First-principles data

VWSe2Te2 (P-6m2) | PBEsol+DMFT | largest persistent d-electron local moment in the paramagnet 0.865 μB | largest instantaneous d-shell magnetic moment 2.054 μB | mass enhancement m*/m 1.790
orthorhombic ZrTi2O (Cmmm, orthorhombic) | DFT-r2SCAN | min. optical phonon freq. at Γ (imag. as negative) 176.0 cm⁻¹
orthorhombic CdZnSeTe (I212121, orthorhombic), at 8 GPa | Stillinger-Weber (force field) | min. optical phonon freq. at Γ (imag. as negative) 94.90 cm⁻¹
rhombohedral PdNi2Sn4 (R-3m, rhombohedral) | DFT-r2SCAN | heat of formation -0.26 eV atom⁻¹
YSc4InN6 (P3m1) | DFT (LDA) (remark: doubtful: it includes the strain energy of another functional's geometry) | heat of formation -1.92 eV atom⁻¹
orthorhombic HfZrCo2Zn (Imm2, orthorhombic), +0.75% uniaxial strain along [010] | revTPSS | density of states within about 0.2 eV of the Fermi energy 0.897 states/eV per atom
orthorhombic Ga5PAs3Sb (Imm2, orthorhombic) | DFT-r2SCAN | average volume per atom 23.4 Å³ per atom
rhombohedral Ta2V3Mo (R-3m, rhombohedral) | SevenNet-0 (machine-learned potential) (remark: without LO-TO splitting) | ω_max(Γ) 212 cm⁻¹